{"compound": "CuZn2InSe4", "space_group": "I-42m", "method": "phonons at Γ and the response to a field (r2SCAN)", "relative permittivity ε_r (static, AMSET input)": 11.1, "polar phonon effective energy ħω_eff [meV]": 27}
{"compound": "CaAg2SnS4", "space_group": "P-42m", "method": "phonons at Γ and the response to a field (r2SCAN)", "relative permittivity ε_r (static, AMSET input)": 8.5, "polar phonon effective energy ħω_eff [meV]": 34}